{"compound": "C49 ZrSi2", "system": "-1.5% uniaxial deformation along [100]", "method": "DFT (PBEsol)", "remark": "without LO-TO splitting", "top zone-centre optical mode [cm-1]": 452}
{"compound": "Pb5SnS5Te", "space_group": "P3m1", "system": "-2% biaxial strain in the (11-20) plane", "method": "r2SCAN+rVV10", "remark": "without LO-TO splitting", "top zone-centre optical mode [cm-1]": 247}